Calculated properties

Calculations on the decomposition of surface-bound CH₃CO to surface-bound CH₂CO and hydrogen adatom on Mo(110) with optB88-vdW//rev-vdW-DF2 (remark: not checked against measurements) yield a reaction energy (each species adsorbed separately) of -0.20 eV.
Calculations on the reaction Ru(dmbd)(CO)3 → Ru(dmbd)(CO)2* + CO (Ru(dmbd)(CO)3 = tricarbonyl(2,3-dimethylbutadiene)ruthenium) at a full inhibitor layer of acetic acid (bound by AcOH + OH* → C2H3O2* + H2O; 0.7 per nm²) on methyl-terminated amorphous SiO₂ with residual OH (2.8 Si-CH₃ and 1.4 OH per nm²), a model of SiOCH (supercell area of 1.45 nm²) with optB88-vdW//r2SCAN+rVV10 (remark: not checked against measurements; one patch of a glass that a learned potential made; the slab may have a lower form) yield a reaction energy (from the separated reactants to the adsorbed products) of 0.69 eV and a reaction energy (from the separated reactants to the separated products) of 1.01 eV.
With RPBE//rev-vdW-DF2, we obtain for *CCH₂CH₂CH(O)CHC + *O → *CCHCH₂CH(O)CHC + *OH on W(110) (remark: not checked against measurements) a reaction energy (each species adsorbed separately) of 1.05 eV.
Calculations on the surface reaction SiHI* → SiI* + H* on the Si-terminated PtSi(011) surface (axes b < a < c) with optB88-vdW//rev-vdW-DF2 (remark: not checked against measurements) yield a reaction energy (each species adsorbed separately) of -0.45 eV.